crystal  space group  case  theory  remark  result
PtSnSSe3  #6  two-dimensional (2D) nanosheet, N = 4 layers  PBE+D3(BJ)  doubtful  valence band maximum below the vacuum level 4.79 eV
cubic lanthanum trihydride  -  -  PET-OMat-S (machine-learned potential)  -  heat of formation -0.61 eV per atom
magnesium tungsten boride Mg2WB6  #191  cadmium substitutional on magnesium, 1 out of 8  PET-OMat-S (machine-learned potential)  -  substitution energy 2.34 eV
strontium ruthenium hafnium oxide Sr2RuHfO6  #87  fluorine substitutional on oxygen (4-fold site), x_F = 8.33%  DFT (LDA)  -  a-axis lattice constant 5.584 Å; c lattice constant 7.998 Å; average distance from the dopant site to its 2 nearest neighbors 2.120 Å; atomic volume change ΔΩ/Ω0 0.942 %